DFT results

Calculations on Cs2NiSb2 in Immm with DFT (r2SCAN) (remark: the magnetic order is undecided) yield a largest atomic moment of 0.50 μB, a magnetisation of 0.00 T, a size of the spin polarisation at Fermi level of 0.0 % and a lead of parallel spins over the best other order of -1 meV per magnetic atom.